First-principles data

- otherwise hydrogen-terminated 4H-SiC(0001̄) surface with steps one bilayer high, reaction SiH3Cl(g) → SiH3* + Cl* (dissociative adsorption; SiH3 goes to the C atom and Cl to the Si atom) at an atom of a step's edge and a top atom bonded to it (bare Si and bare C), 2.62 nm² slab cell: r²SCAN+rVV10 bond distance of the new Si-C bond in the product state 1.87 Å, bond distance of the new Cl-Si bond in the product state 2.12 Å